Crystal & Space group & Method & Result \\
\hline
strontium cadmium arsenide SrCd$_2$As$_2$ & P$\bar{3}$m1 & PBE0@PBE & theoretical widest gap near the Fermi level 1.408 eV; theoretical gap between filled and empty levels 1.408 eV \\
Al$_5$As$_6$Ga$_2$InP$_2$ & Pm & PBEsol & hole mass (harmonic mean over directions) 0.302 m_e; energy of mixing from In3GaPAs3 and Al3GaPAs3 in the Pm structure 3.345 meV/atom \\